First-principles data

Formula  Symmetry  Case  Theory  Remark  Result
ScRhPtSn  I-4m2  Fe substituting for Rh, 1 in 8  r2SCAN meta-GGA  -  unit cell dimension a 4.213 Å; unit cell dimension c 7.559 Å; mean dopant–neighbour distance over the 12 closest atoms 2.853 Å; ΔV<sub>atom</sub>/V<sub>atom</sub> -0.522 %
Y2Rh3Ge  R-3m  Ca substituting for Y, 1 in 8  r2SCAN meta-GGA  -  unit cell dimension a 5.572 Å; unit cell dimension c 11.81 Å; mean dopant–neighbour distance over the 16 closest atoms 3.168 Å; ΔV<sub>atom</sub>/V<sub>atom</sub> -0.042 %
MnPtPd<sub>2</sub>  P4/mmm, tetragonal  substitutional Cr on the Mn site, sublattice concentration 1/8  r2SCAN meta-GGA  -  unit cell dimension a 3.903 Å; unit cell dimension c 3.900 Å; mean dopant–neighbour distance over the 12 closest atoms 2.755 Å; ΔV<sub>atom</sub>/V<sub>atom</sub> -0.057 %
NiBF<sub>5</sub>  C2/c, monoclinic  substitutional Cl on the F site (site 1 of 3), sublattice concentration 1/20  r2SCAN meta-GGA  not the ground state  unit cell dimension a 7.427 Å; cell length b 7.234 Å; unit cell dimension c 7.370 Å; mean dopant–neighbour distance over the 2 closest atoms 2.223 Å; ΔV<sub>atom</sub>/V<sub>atom</sub> 5.679 %
ordered Rb<sub>2</sub>S<sub>0.5</sub>Se<sub>0.5</sub>  P4/mmm, tetragonal  substitutional Cl on the S site, doped with 12.5% chlorine  r2SCAN meta-GGA  -  unit cell dimension a 5.618 Å; unit cell dimension c 7.947 Å; mean dopant–neighbour distance over the 8 closest atoms 3.549 Å; ΔV<sub>atom</sub>/V<sub>atom</sub> 1.401 %
ordered Si<sub>0.5</sub>Ge<sub>0.5</sub>  P2<sub>1</sub>/m, monoclinic  substitutional Ga on the Si site (next to 1 Ge and 3 Si), sublattice concentration 1/16  r2SCAN meta-GGA  -  unit cell dimension a 5.550 Å; cell length b 3.933 Å; unit cell dimension c 7.851 Å; mean dopant–neighbour distance over the 4 closest atoms 2.404 Å; ΔV<sub>atom</sub>/V<sub>atom</sub> 0.417 %
YAg<sub>5</sub>Al<sub>7</sub>  C2, monoclinic  -  r2SCAN meta-GGA  -  unit cell dimension a 10.69 Å; cell length b 9.011 Å; unit cell dimension c 5.486 Å
Y<sub>2</sub>Cu<sub>2</sub>Te  P-6m2, hexagonal  -  r2SCAN meta-GGA  -  unit cell dimension a 4.131 Å; unit cell dimension c 7.838 Å